Calculated properties

Crystal; Symmetry; Case; Functional; Remark; Result
Hf2Al3C4; P63/mmc; interstitial C; DFT-r2SCAN; -; "binding energy (BE) of one additional C atom -3.36 eV; excess volume of the cell with one added C atom over the pristine cell 11.7 Å3; difference in total cell magnetic moment (with minus without one interstitial C atom) 0.00 Bohr magnetons"
Zr3NbC4; R-3m; interstitial C; DFT-r2SCAN; -; "binding energy (BE) of one additional C atom -3.14 eV; excess volume of the cell with one added C atom over the pristine cell 9.6 Å3; difference in total cell magnetic moment (with minus without one interstitial C atom) 0.00 Bohr magnetons"
Zn₃Pd₅Sr₄; P-6m2, No. 187; Cᵢ defect; DFT-r2SCAN; with one Pd atom pushed out of its site, with the framework broken; binding energy (BE) of one additional C atom -1.97 eV
Hf5TiC5; C2/m; interstitial C; DFT-r2SCAN; -; "binding energy (BE) of one additional C atom 2.82 eV; excess volume of the cell with one added C atom over the pristine cell 1.4 Å3; difference in total cell magnetic moment (with minus without one interstitial C atom) 0.00 Bohr magnetons"
GaAg₃Mg₂; Cmmm, No. 65; Cᵢ defect; DFT-r2SCAN; sensitive to the k-mesh; binding energy (BE) of one additional C atom -3.03 eV
Pt₇TbGe₂; I4/mmm, No. 139; Cᵢ defect; DFT-r2SCAN; -; "binding energy (BE) of one additional C atom -1.43 eV; excess volume of the cell with one added C atom over the pristine cell 9.7 Å3"
TiS; P6₃/mmc, No. 194; Cᵢ defect; DFT-r2SCAN; -; "binding energy (BE) of one additional C atom -2.88 eV; excess volume of the cell with one added C atom over the pristine cell 13.5 Å3; difference in total cell magnetic moment (with minus without one interstitial C atom) 0.00 Bohr magnetons"
Sn₁₅Pr₄Sr; P4/mmm, No. 123; Cᵢ defect; DFT-r2SCAN; 4f moments left out; "binding energy (BE) of one additional C atom -2.59 eV; excess volume of the cell with one added C atom over the pristine cell 15.2 Å3; difference in total cell magnetic moment (with minus without one interstitial C atom) 0.00 Bohr magnetons"